DFT results

Within r2SCAN+rVV10, WOCl4 adsorbed on bare tungsten(110) (1.13 nm² supercell) (remark: the adsorbed molecule has a nearly broken bond) is found to have a min. d(W···W) between adsorbate and surface of 2.63 Å, a minimum interatomic distance between O of the adsorbed molecule and W of the substrate surface of 2.06 Å, a minimum interatomic distance between Cl of the adsorbed molecule and W of the substrate surface of 2.44 Å, a Δd_max(W–O)/d_0 upon adsorption of 25 % and a net Bader charge on the adsorbed molecule of -1.97 e.